Computed values

## CaYS2 (P4/mmm, #123)
PET-OMAD-S (machine-learned potential) results
E_form: -2.2 eV atom⁻¹

## aluminum monoxycarbide (R-3m, #166)
r2SCAN meta-GGA results
E_form: -1.5 eV atom⁻¹

## barium platinate (Cmcm, #63)
GGA-PBEsol results
E_form: -1.5 eV atom⁻¹

## CaPbSSe (R3m, #160)
DFT-LDA results
E_form: -1.4 eV atom⁻¹

## MgInNO (Pmc21, #26)
SevenNet-l3i5 (machine-learned potential) results
E_form: -1.1 eV atom⁻¹

## AuNiO2 (P63/mmc)
r2SCAN meta-GGA results
E_form: -0.8 eV atom⁻¹

## TiPt2 (Immm, #71)
r²SCAN+SOC results
E_form: -0.9 eV atom⁻¹

## TiVGaAl (Pmmm)
rMS-RPBEl results
E_form: -0.4 eV atom⁻¹